First-principles data

ScAg₂Sn (P4/nmm) by r2SCAN → energy of formation -0.3 eV/atom
Ba4ZnScOsMoO12 (P4/mmm) by r2SCAN+U+rVV10 → energy of formation -2.7 eV/atom
Bi₄As₂S₃ (P-3m1) by r2SCAN+rVV10 → energy of formation -0.2 eV/atom
antifluorite rubidium selenide by LAK → energy of formation -1.2 eV/atom
Ti7B10C2 (Immm) by r2SCAN → energy of formation -1.0 eV/atom
RuNb₂O₆ (Pbcn) by r2SCAN+U → energy of formation -2.5 eV/atom
TiW2O6 (Fdd2) by r2SCAN+U → energy of formation -2.3 eV/atom
Ta2MoSi2N6 (P63/mmc) by r2SCAN → energy of formation -1.1 eV/atom